Compound	Space group	System	Theory	Lowest optical phonon at the zone centre (negative if imaginary) [cm⁻¹]
ZnIr₂Sn₂	P3̄m1	-	HSE06	78.41
Mg₂Al₂S₃Te₂	P3̄m1	-1.6% equibiaxial strain in (0001)	rVV10	31.26